rVV10 gives a two-dimensional crystal of Mo2S2SeTe in C2/m (2-layer-thick film) a cleaving energy of 0.48 J/m².
r2SCAN+D3(BJ) gives a two-dimensional crystal of Ca3Cu2O4Br2 in I4/mmm (2-layer-thick film) a cleaving energy of 0.35 J/m².
r2SCAN+rVV10 gives a two-dimensional crystal of CdSn7O8 in Pmm2 (2-layer-thick film) a cleaving energy of 0.67 J/m².
r2SCAN+rVV10 predicts that a sheet of Ge2SeTe in Pmc21 (1 layer) has a cleaving energy of 0.44 J/m².
HSE06+D3 predicts that a two-dimensional crystal of SrH2S2 in P-3m1 (2-layer-thick film) has a cleaving energy of 0.20 J/m².
rVV10 gives a sheet of TaMoS2Te2 in Pm (1 layer) a cleaving energy of 0.54 J/m².
r2SCAN+rVV10 predicts that a two-dimensional crystal of Na2TcI6 in R-3 (1-layer-thick film) has a cleaving energy of 0.27 J/m².
r2SCAN+D3(BJ) gives a two-dimensional crystal of InRhBr6 in C2 (1-layer-thick film) a cleaving energy of 0.20 J/m².